AM05 predicts that BaSrIn in F-43m has a calculated band-gap energy of 0.0 eV.
hybrid DFT (HSE06) gives BeAl<sub>2</sub>SiAs<sub>4</sub> in I-42m a calculated band-gap energy of 1.8 eV.
DFT (r2SCAN) predicts that RhCu in Amm2 has a λ<sub>ep</sub> of 0.313 and an electron MFP at room temperature of 3.691 nm.
DFT (r2SCAN) gives Ba<sub>2</sub>Sr<sub>2</sub>Ti<sub>2</sub>Te<sub>3</sub>Se<sub>5</sub> in P1 a mean atomic volume of 34 Å3/atom.
hybrid DFT (HSE06) gives GaAl<sub>2</sub>BN<sub>4</sub> in I-4 (under an applied pressure of 3 GPa) a calculated band-gap energy of 4.4 eV.
HSEsol gives Ti<sub>2</sub>WRh<sub>3</sub> in P4/mmm a DOS within ~0.2 eV of E<sub>F</sub> of 0.516 states/eV per atom.
PBE0 predicts that Ga<sub>5</sub>PAsSb<sub>3</sub> in R3m (under uniaxial strain of +1% in the [11-20] direction) has a mean atomic volume of 26 Å3/atom.
DFT (PBEsol) gives KNaMgSiS<sub>4</sub> in I222 (remark: doubtful: the cell and its end members may not have kept one structure) a ΔH<sub>mix</sub> relative to Na<sub>2</sub>MgSiS<sub>4</sub> (I-42m) and K<sub>2</sub>MgSiS<sub>4</sub> (I-42m) of 7.430 meV per atom.